Simulation summary

Q: What does r2SCAN give for interstitial Co (Coᵢ) in Pb₂ZrTiO₆ (lead zirconate titanate 50/50) (space group #160) (remark: this charge state isn't settled)?
A: The distance from the Co atom to its nearest neighbour, O (charge +7) is 1.76 Å, the distance from the Co atom to its nearest neighbour, O (charge +5) is 1.80 Å, the distance from the Co atom to its nearest neighbour, O (charge +3) is 1.85 Å, the distance from the Co atom to its nearest neighbour, O (charge +2) is 1.93 Å, the distance from the Co atom to its nearest neighbour, O (charge +1) is 2.07 Å and the distance from the Co atom to its nearest neighbour, O (charge 0) is 2.05 Å.

Task: estimate the HSE06 result for substitutional Co on the Ge site (CoGe) in alpha-quartz germanium(IV) oxide (remark: this charge state isn't settled).
Answer: distance from the Co atom to its nearest neighbour, O (charge -2) 1.93 Å and displacement of the Co atom from the lattice site (charge -2) 0.11 Å

Task: estimate the r2SCAN result for substitutional Co on the Zr site (CoZr) in orthorhombic lead(II) zirconate (remark: this charge state isn't settled).
Answer: distance from the Co atom to its nearest neighbour, O (charge +6) 1.84 Å, displacement of the Co atom from the lattice site (charge +6) 0.23 Å, distance from the Co atom to its nearest neighbour, O (charge +1) 1.75 Å, displacement of the Co atom from the lattice site (charge +1) 0.11 Å, distance from the Co atom to its nearest neighbour, O (charge 0) 1.87 Å and displacement of the Co atom from the lattice site (charge 0) 0.08 Å